Simulation summary

- zinc-blende HgTe, -1.5% axial strain in the [110] direction: PBEsol+D3(BJ) E_strain 0.837 meV per atom, uniaxial stress σ (positive in tension) -0.553 GPa
- tetragonal ScZrZn2 (P4/mmm): r2SCAN ρλ figure of merit for basal-plane transport 12.39 10⁻¹⁶ Ω m², (ρλ)_c 20.21 10⁻¹⁶ Ω m²
- SbAlF6 (R-3): PBEsol formation energy from the elements -2.87 eV per atom
- monoclinic Sr2In3Sn (Cm): BEEF-vdW calculated E_g 0.00 eV
- monoclinic IrAg2Cu3 (P2/m): LAK density of states N(E) averaged over approximately E_F ± 0.2 eV 0.544 states/eV per atom
- trigonal Cu2Ga3 (P-3m1), constrained to the Cu2Al3 lattice: PBEsol calculated E_g 0.00 eV
- orthorhombic Sc3AlN4 (Cmmm), -1% (001) biaxial strain: PET-OMat-S (machine-learned potential) E_strain 3.175 meV per atom, half-trace of the in-plane stress tensor (compression negative) -4.733 GPa
- TaRhCoZn (I-4m2), at 20 GPa: PET-MAD-S 1.6 (machine-learned potential) average volume per atom 12.6 Å^3/atom
- orthorhombic MoTi3N4 (Pmmm): PBEsol calculated E_g 0.00 eV
- AlB2-type HfB2 (P6/mmm), -1% axial strain in the [1-100] direction: PBEsol wavenumber of the lowest-lying optical phonon at the Brillouin zone centre (negative if imaginary) 448.0 cm-1
- monoclinic Lu3HfPd4 (Cm), +1.6% axial strain in the [001] direction: PET-OMat-S (machine-learned potential) average volume per atom 20.5 Å^3/atom
- CaLaAuCu (F-43m): MACE-MPA-0 (machine-learned potential) formation energy from the elements -0.47 eV per atom
- C40 VSi2, +2.4% [11-20] uniaxial strain, lateral dimensions fixed: PBEsol wavenumber of the lowest-lying optical phonon at the Brillouin zone centre (negative if imaginary) 155.2 cm-1
- trigonal Li6OTe2 (P-3m1): GW (G0W0 from PBEsol) calculated E_g (direct) 2.564 eV
- monoclinic Mn5W (C2/m): PBEsol density of states N(E) averaged over approximately E_F ± 0.2 eV 1.352 states/eV per atom, spin polarization near E_F 40.30 %, largest local magnetic moment (spin contribution) 1.704 Bohr magnetons
- trigonal Cd2HgZn3O6 (P3m1): PBEsol (remark: without LO-TO splitting) highest optical phonon frequency at Γ 560 cm-1
- FeIr2Cd3 (P4/mmm): HISS (remark: not the ground state) wavenumber of the lowest-lying optical phonon at the Brillouin zone centre (negative if imaginary) 79.80 cm-1
- orthorhombic BaSi2, -1.6% (010) biaxial strain: MACE-MPA-0 (machine-learned potential) E_strain 3.248 meV per atom, half-trace of the in-plane stress tensor (compression negative) -1.148 GPa
- monoclinic Ca2MoO5 (C2), at 9 GPa: HSEsol wavenumber of the lowest-lying optical phonon at the Brillouin zone centre (negative if imaginary) 162.2 cm-1
- trigonal PtPdTe3S (P3m1): LDA density of states N(E) averaged over approximately E_F ± 0.2 eV 0.516 states/eV per atom
- CoPt3 (Pm-3m), +3% biaxial strain in the (001) plane: PBEsol wavenumber of the lowest-lying optical phonon at the Brillouin zone centre (negative if imaginary) 94.80 cm-1
- SiSn (Pmma), at 2 GPa: vdW-DF2 average volume per atom 28.6 Å^3/atom
- Sr2Ag3In (Cm), at 3 GPa: PBEsol density of states N(E) averaged over approximately E_F ± 0.2 eV 0.576 states/eV per atom
- rhombohedral Ga3Al2N4As (R3m): LDA (remark: doubtful) density of states N(E) averaged over approximately E_F ± 0.2 eV 0.139 states/eV per atom
- orthorhombic Hg4SSe2Te (Amm2): PET-OMAD-S (machine-learned potential) formation energy from the elements -0.16 eV per atom
- rhombohedral Ga2Al2BAs5 (R3m), +1.5% (10-10) biaxial strain: HSE06 calculated E_g 0.73 eV
- CaBiS3 (C2/m): HSE06 calculated E_g 2.16 eV
- Be3ZnSe4 (P-43m), at 7.5 GPa: vdW-DF3-opt1 calculated E_g (direct) 2.515 eV
- TiVMoRu (F-43m): MACE-MPA-0 (machine-learned potential) longitudinal sound speed in the polycrystalline material 6.492 km/s, S-wave velocity of the polycrystalline material 3.291 km/s, Debye temperature from elastic wave velocities 450.3 K
- rhombohedral Ba3Zn3SbAs2H3 (R3): r2SCAN static k value 16.2
- Li4Mg2ZnCdAs4 (I-42m): MACE-MPA-0 (machine-learned potential) average volume per atom 19.8 Å^3/atom
- Li7TaO6 (R3), +2.4% biaxial strain in the (0001) plane: PBEsol wavenumber of the lowest-lying optical phonon at the Brillouin zone centre (negative if imaginary) 162.3 cm-1, relative permittivity ε_r (electronic contribution, averaged over directions) 3.471, directionally averaged long-wavelength refractive index 1.863, double refraction (n_e − n_o) 0.019